{"formula": "vacancy-compensated Y-doped Pca2₁ Hf0.5Zr0.5O2, Y on 12.5% of cation sites and vacancies on 3.12% of O sites", "case": "zero stress, one Hf14Zr14Y4O62 special quasirandom structure (SQS)", "xc": "r2SCAN+rVV10", "mean Bader charge of Y [e]": 2.25, "mean Bader charge of Hf [e]": 2.72, "mean Bader charge of Zr [e]": 2.68, "mean Bader charge of O [e]": -1.36}
{"formula": "the aqueous conversion of [CeCl(OH)(H2O)6]⁺ (dodecahedral, doublet) to [CeCl(OH)(H2O)5]⁺ (pentagonal bipyramidal, doublet)", "case": "balanced by liquid water", "xc": "PBE0-D3(BJ)/SMD//B3LYP-D4 with no outer waters", "remark": "not checked against measurements", "standard Gibbs energy change at 25 °C [kJ/mol]": 0.3}
{"formula": "single Pd_Al defect 5.8 Å beneath the Al-terminated RuAl(100) surface", "xc": "rev-vdW-DF2", "height of Pd above the clean surface's top atoms [Å]": -5.77, "displacement of Pd from the lattice site [Å]": 0.02, "distance from Pd to the nearest Ru [Å]": 2.61, "distance from Pd to the nearest Al [Å]": 2.97, "Bader charge of Pd [e]": -0.31, "largest displacement of a host atom [Å]": 0.05}
{"formula": "e + SiOF → O + SiF+ + 2e (dissociative ionization, gas phase)", "xc": "ωB97M-V//ωB97X-D3(BJ)", "remark": "not checked against measurements", "thermochemical threshold energy at 0 K [eV]": 12.76}
{"formula": "amorphous InGaO_x (In/Ga = 1/5)", "case": "O atom (bonded to 2 In and 1 Ga; 3.55 Å from the defect) at interstitial H (charge +1; as a hydroxyl; nearest metals In at 2.4 Å, Ga at 2.5 Å, In at 2.6 Å, Ga at 3.0 Å and Ga at 3.4 Å)", "xc": "r2SCAN", "remark": "such values missed their lab check; a learned potential made the glass", "quadrupole coupling C_Q of ¹⁷O [MHz]": 5.43, "field-gradient asymmetry η": 0.43}
{"formula": "isolated Al adatom on C15-structured Al2La(331) with La termination", "case": "most stable termination, unreconstructed", "xc": "RPBE + transition-state theory with r2SCAN vibrations", "remark": "the same calculation in r2SCAN missed its lab check on pure metals' adatoms; this ideal face wouldn't be stable in equilibrium", "log10 of the defect's own diffusion coefficient in cm²/s at 300 °C (along [-110])": -9.1}
{"formula": "tetragonal P42/nmc Hf0.5Zr0.5O2 co-doped with Al on 12.5% of cation sites and F on 6.25% of anion sites", "case": "zero stress, one Hf14Zr14Al4O60F4 special quasirandom structure (SQS)", "xc": "r2SCAN+rVV10", "remark": "not checked against measurements; the tetragonal cell is distorted, and is tetragonal only on average", "shortest edge of the pseudocubic cell [Å]": 5.023, "middle edge of the pseudocubic cell [Å]": 5.035, "longest edge of the pseudocubic cell [Å]": 5.227}
{"formula": "adsorbed CHC on the Al-terminated (001) surface of θ-CuAl2", "case": "surface cell area 1.46 nm²", "xc": "rev-vdW-DF2", "remark": "not checked against measurements; the surface itself rearranges", "mean formation energy per adsorbate (2.7 per nm², against CH4(g) and H2(g)) [eV]": 3.33, "mean formation energy per adsorbate (6.2 per nm², against CH4(g) and H2(g)) [eV]": 3.35, "mean formation energy per adsorbate (10.9 per nm², against CH4(g) and H2(g)) [eV]": 3.71}